Calculated properties

Compound, Case, Functional, Remark, Result
bare Ru(0001), "reaction Co(CO)3(NO) → Co(CO)2(NO)* + CO* at a full inhibitor layer of (dimethylamino)trimethylsilane (bound by SiMe3(NMe2) → SiC5H14N* + ½ H2; 1.9 per nm²), less one molecule per cell,, 1.57 nm² cell, gas at 10 Pa", transition-state theory on rev-vdW-DF2//r²SCAN+rVV10, not checked against measurements; an unconfirmed saddle; with estimated vibrations, "log10 of the net turnover frequency in s⁻¹ at 150 °C, neglecting competing reactions 4.3; log10 of the net turnover frequency in s⁻¹ at 250 °C, neglecting competing reactions 4.2; log10 of the net turnover frequency in s⁻¹ at 350 °C, neglecting competing reactions 4.0"
amorphous SiO2 with 4.1 OH per nm², "reaction AlH3(NMe3) → AlH3* + NMe3 (AlH3(NMe3) = trihydrido(trimethylamine)aluminium) at a full inhibitor layer of (dimethylamino)trimethylsilane (bound by SiMe3(NMe2) + H* → SiC3H9* + C2H7N; 2.8 per nm²), less one molecule per cell,, 1.45 nm² cell, gas at 10 Pa", transition-state theory on ωB97M-V//r²SCAN+rVV10, "not checked against measurements; from a constrained structure, not a true saddle; one patch of a glass that a learned potential made; the products lie above the transition state; the slab has a lower form; with estimated vibrations", "log10 of the net turnover frequency in s⁻¹ at 150 °C, neglecting competing reactions -1.6; log10 of the net turnover frequency in s⁻¹ at 250 °C, neglecting competing reactions -0.6; log10 of the net turnover frequency in s⁻¹ at 350 °C, neglecting competing reactions 0.1"
clean Cu(111) surface, "reaction HfCp(OMe)3 → Hf(C5H5)(OMe)2* + OMe* (HfCp(OMe)3 = (cyclopentadienyl)trimethoxohafnium) at a full inhibitor layer of butanethiol (bound by BuSH → C4H9S* + ½ H2; 6.1 per nm²), 1.48 nm² slab cell, gas phase at 10 Pa", transition-state theory on optB88-vdW//r²SCAN+rVV10, "not checked against measurements; a surface atom is drawn up, over an unknown barrier; from a constrained structure, not a true saddle; the final products' energy is unknown; with estimated vibrations", "log10 of the net turnover frequency in s⁻¹ at 150 °C, neglecting competing reactions -42.0; log10 of the net turnover frequency in s⁻¹ at 250 °C, neglecting competing reactions -34.8; log10 of the net turnover frequency in s⁻¹ at 350 °C, neglecting competing reactions -29.8"
bare TiN(100), "reaction Mo(cht)(CO)3 → Mo(cht)(CO)2* + CO* (Mo(cht)(CO)3 = tricarbonyl(cycloheptatriene)molybdenum) at a full inhibitor layer of acetylacetone (enol) (bound by Hacac → C5H7O2* + ½ H2; 3.4 per nm²), 1.78 nm² cell, gas at 10 Pa", transition-state theory on optB88-vdW//r²SCAN+rVV10, "not checked against measurements; from a constrained structure, not a true saddle; its electronic state is in doubt; the final products' energy is unknown; with estimated vibrations", "log10 of the net turnover frequency in s⁻¹ at 150 °C, neglecting competing reactions -46.9; log10 of the net turnover frequency in s⁻¹ at 250 °C, neglecting competing reactions -38.6; log10 of the net turnover frequency in s⁻¹ at 350 °C, neglecting competing reactions -32.9"
amorphous HfO2 film surface with an areal OH density of 6.7/nm², "reaction O-H* + HfCp(OMe)3 → O-Hf(OMe)3* + CpH (HfCp(OMe)3 = (cyclopentadienyl)trimethoxohafnium) at a full inhibitor layer of acetic acid (bound by AcOH + OH* → C2H3O2* + H2O; 6.7 per nm²), less one molecule per cell,, 1.19 nm² slab cell, gas phase at 10 Pa", transition-state theory on r²SCAN+rVV10, "not checked against measurements; a surface atom is drawn up, over an unknown barrier; an unconfirmed saddle; one patch of a glass that a learned potential made; with estimated vibrations", "log10 of the net turnover frequency in s⁻¹ at 150 °C, neglecting competing reactions -15.7; log10 of the net turnover frequency in s⁻¹ at 250 °C, neglecting competing reactions -14.1; log10 of the net turnover frequency in s⁻¹ at 350 °C, neglecting competing reactions -13.0"
clean W(110) surface, "reaction WF6 → WF5* + F*, 1.13 nm² slab cell, gas phase at 10 Pa", transition-state theory on rev-vdW-DF2//r²SCAN+rVV10, "this method missed its lab check on sticking probabilities; a lower, reacted state exists", "log10 of the net turnover frequency in s⁻¹ at 150 °C, neglecting competing reactions 4.2; log10 of the net turnover frequency in s⁻¹ at 250 °C, neglecting competing reactions 4.1; log10 of the net turnover frequency in s⁻¹ at 350 °C, neglecting competing reactions 4.1; log10 of the net turnover frequency in s⁻¹ at 450 °C, neglecting competing reactions 4.1"